Formula  Case  Theory  Remark  G(reactant complex) − G(separated reactants) at 25 °C [kJ/mol]  G_rel of the 1st TS (forming Si–F bond, 25 °C, zero at separated reactants) [kJ/mol]  Gibbs free energy of the first intermediate (adduct) relative to the separated reactants at 25 °C [kJ/mol]  Gibbs free energy of the second intermediate (adduct) relative to the separated reactants at 25 °C [kJ/mol]  G(product complex) − G(separated reactants) at 25 °C [kJ/mol]
splitting of Si(OH)3-OGe(OH)3 (model cluster for the oxide of SiGe) at its Si–O bond with H2F3⁻ as the etchant in aqueous medium  3 further explicit waters, etchant at 1 mol/L, associative path  r²SCAN-D4/SMD//B3LYP-D4  this method missed its lab check  -16.0  25.5  8.5  6.2  -22.3